Simulation summary

Compound	Space group	Theory	Elastic constant C44 [GPa]	Poisson's ratio (Hill average)	Longitudinal speed of sound in a polycrystal [km/s]	Transverse speed of sound in a polycrystal [km/s]	Elastic Debye temperature [K]
TaTiSn2C4	P3m1, trigonal	PET-OMat-S (machine-learned potential)	26.30	0.343	5.396	2.637	356.2